Simulation summary

Crystal & Symmetry & Case & Functional & Remark & Result \\
\hline
amorphous InGaZnO4 generated with a cooling rate of 3 K/ps & - & O atom (neighbours Ga at 1.81 Å (which has 4 O), Ga at 1.84 Å (4 O), In at 2.21 Å (6 O); H at 2.24 Å; 2.24 Å from the defect) at an O vacancy holding two H (charge 0; as two H on metals; the missing O was bonded to 2 In and 1 Zn; nearest metals In at 2.0 Å, In at 2.1 Å, Zn at 2.2 Å, Ga at 2.9 Å and Zn at 3.3 Å) & HSE06 ΔSCF on r2SCAN geometries & not checked against measurements; a learned potential made the glass & O 1s core-level binding energy shift relative to the O average in the defect-free film -0.06 eV \\
La-doped HfO2/SiO2 gate stack on Si(001) & - & O atom (bonded to 2 Si at 1.61 to 1.62 Å with an angle of 130°; 1.3 Å into the amorphous SiO2 from the SiO2/HfO2 interface nearest the channel's upper face) in a stack & r2SCAN ΔSCF on HSE06 geometries & atoms' shifts narrowly missed their lab check; one small model of the interface & O 1s core-level shift relative to the mean binding energy inside the amorphous SiO2 on the channel's top face 0.22 eV \\
clean (10-10) surface of AlN & - & O atom (bonded to C, and to Al of the surface) of intact adsorbed acetic acid, coverage = 1.08/nm2 & HSE06 ΔSCF on r2SCAN+rVV10 geometries & not checked against measurements; at best metastable, as a reacted form is lower & O 1s XPS chemical shift referenced to the O atom bonded to C in the free AcOH molecule -3.00 eV \\
0.5 ML O(3-fold hollow)/Mo(110)-(2×1) & - & O atom (bonded to C; O-C 1.14 Å; one of 3 alike) of intact adsorbed Mo(CO)6, coverage = 0.89/nm2 & RPBE ΔSCF on r2SCAN+rVV10 geometries & not checked against measurements; at best metastable, as a reacted form is lower & O 1s XPS chemical shift (work function of the adsorbate-free surface added) from O bound to C in gas-phase molybdenum hexacarbonyl -1.95 eV \\
amorphous InGaO_x (In/Ga = 3/1) & - & O atom (of a hydroxyl; neighbours Ga at 1.93 Å (which has 4 O), In at 2.23 Å (6 O); H at 0.980 Å; 0.98 Å from the defect) at interstitial H (charge +1; as a hydroxyl; nearest metals Ga at 2.5 Å, In at 2.7 Å, Ga at 2.9 Å, Ga at 3.2 Å and In at 3.2 Å) & HSE06 ΔSCF on r2SCAN geometries & a learned potential made the glass; without the cell's charged background, about 0.2 eV higher per unit of positive charge & O 1s core-level binding energy shift relative to the O average in the defect-free film 2.12 eV \\
amorphous oxide with a metal composition of In:Ga:Zn = 10:1:1 & - & O atom (of a hydroxyl; neighbours Ga at 1.99 Å (which has 5 O), In at 2.23 Å (4 O), In at 2.33 Å (6 O); H at 1.033 Å; 1.03 Å from the defect) at an O vacancy holding two H (charge +2; as one H on metal and a hydroxyl; the missing O was bonded to 3 In and 1 Zn; nearest metals In at 1.9 Å, In at 2.3 Å, Zn at 2.6 Å, In at 2.8 Å and In at 3.4 Å) & HSE06 ΔSCF on r2SCAN geometries & a learned potential made the glass; without the cell's charged background, about 0.2 eV higher per unit of positive charge & O 1s core-level binding energy shift relative to the O average in the defect-free film 1.28 eV \\
amorphous Al2O3 with an amorphous ZrO2 overlayer & - & O atom (bonded to 3 Al at 1.78 to 1.84 Å; 3.4 Å from the defect's centre; 4.6 Å into the amorphous Al2O3 from the interface) at an O vacancy (charge +2; 5.2 Å into the amorphous Al2O3 from the interface) in a stack & r2SCAN ΔSCF on HSE06 geometries & atoms' shifts narrowly missed their lab check; one small model of the interface; includes a wider rearrangement of the stack & O 1s core-level shift (CLS) referenced to the same atom in the defect-free cell 1.74 eV \\
rutile tin dioxide & P4_2/mnm, #136 & defect pair of a Nb-for-Sn substitution and a Zn-for-Sn substitution, charge -1, atom: O with 1 Nb at 1.87 Å, 1 Sn at 2.05 Å and 1 Zn at 2.32 Å, 1.9 Å from the defect & r2SCAN ΔSCF & such values missed their lab check & O 1s XPS chemical shift relative to the defect-free host -0.52 eV; initial-state term of ΔE_B(O 1s) (defective minus perfect crystal) -0.22 eV; screening contribution to the O 1s binding-energy shift with respect to the pristine crystal -0.30 eV \\